amorphous HfO2 with 6.7 OH groups/nm², C atom (bonded to H and 2 N) of intact adsorbed imidazole, adsorbate coverage of 0.84 per nm² by r2SCAN on r2SCAN+rVV10 geometries (remark: one small patch, and a learned potential made the glass) -> Bader charge of C (ground state) 1.04 e, Bader charge of C (with the core hole, counting its charge) -0.20 e, adsorbate's gain of Bader electrons with the core hole (which overstates the charge transfer) 0.15
adsorbate-free Mo(110), C atom (bonded to 3 H and O) of intact adsorbed SiMe3(OMe), adsorbate coverage of 0.89 per nm² by r2SCAN on r2SCAN+rVV10 geometries -> Bader charge of C (ground state) 0.40 e, Bader charge of C (with the core hole, counting its charge) -0.64 e, adsorbate's gain of Bader electrons with the core hole (which overstates the charge transfer) 0.46